Calculated properties

Within r2SCAN on r2SCAN+rVV10 geometries, a surface C atom (bonded to 3 H and Si; 0.8 Å below the surface's top heavy atom; one of 6 alike) of α-cristobalite SiO2(101) with OSiMe3 and OH coverages of 2.4 and 2.4 nm⁻² (remark: one of several forms of this termination) is found to have a Bader charge on C in the ground state of -0.74 e, a Bader charge of C with the core hole (hole charge included) of -1.38 e and a highest minus lowest initial-state C 1s core-level shift (CLS) among like atoms of 0.21 eV.